Crystal; Method; Ramsey time T2* [µs]
neutral OV center with Ge at the side site in 3C-SiC with 6.4% ¹³C and 0.5% ²⁹Si under (−1, −1, 0)% strain; r2SCAN hyperfine tensors in a cluster-correlation expansion (single nuclei); 0.477